C₂H₆Hg (P2₁/c), at 2 GPa / HSE06+D3 / V/N 9.5 Å³ per atom
Au₂HgSiSSe₃ (Cm) / r2SCAN-L / formation energy from the elements -0.19 eV/atom
Zr6RuGa2 (P-62m) / PBEsol / bulk modulus K 119 GPa
SrOsF₆ (R-3m) / HSE06 / V/N 13.7 Å³ per atom
BaSrCd₂Zn₂N₄ (Amm2) / r2SCAN / formation energy from the elements -0.05 eV/atom
TaNbN (P4/nmm) / PBEsol / electronic DOS in a window of about ±0.2 eV centered on the Fermi energy 0.564 states/eV per atom / arithmetic mean of the Voigt and Reuss shear moduli 122.7 GPa / E_Hill 320.6 GPa / C11 465.6 GPa / C12 183.8 GPa / C13 188.2 GPa
Ba₂AcLaO₄I₂ (Cm) / r2SCAN / V/N 27.0 Å³ per atom
InGa₂N₂Sb (P3m1), using the InAl₂N₂Sb cell parameters / LDA / electronic DOS in a window of about ±0.2 eV centered on the Fermi energy 0.188 states/eV per atom
MnAu₂Ag₆ (P-1), under uniaxial strain of +2% in the [100] direction / PBEsol+DMFT / largest long-lived d-shell local moment in the paramagnetic state 3.839 μB / maximum instantaneous local moment of a d shell 3.914 μB
RuCu₃Al₅ (I-4m2) / OFR2 / electronic DOS in a window of about ±0.2 eV centered on the Fermi energy 0.466 states/eV per atom
CaIrSiSn (Cmc2₁), at 2 GPa / HISS (remark: doubtful: it relaxed to a cell whose proportions differ from the given one's by over 8%) / electronic DOS in a window of about ±0.2 eV centered on the Fermi energy 0.148 states/eV per atom
Zr₂N₂O (I4/mmm) / SCAN+rVV10 (remark: doubtful) / hole conductivity effective mass (directional harmonic mean) 0.749 m_e
Sn2Ge3SSe4 (R3m), +2.4% biaxial strain in the (10-10) plane, other dimensions held / PBEsol / ΔE vs. the undeformed cell 8.296 meV/atom / ⟨σ∥⟩ (tension positive) 2.342 GPa
Mg₃P₂ (trimagnesium diphosphide) (C2/m), (001) in-plane biaxial strain of -1.6% / r2SCAN / ΔE vs. the undeformed cell 4.494 meV/atom / ⟨σ∥⟩ (tension positive) -2.306 GPa
V₃Hf₃GeSi₂ (P-62m) / LAK / electronic DOS in a window of about ±0.2 eV centered on the Fermi energy 0.588 states/eV per atom
WMo₃S₂Se₄Te₂ (P3m1) / rev-vdW-DF2 / cell parameter a 3.324 Å / unit-cell edge length c 26.24 Å / crystal density 7.321 g/cm^3 / ⟨dNN⟩ 2.561 Å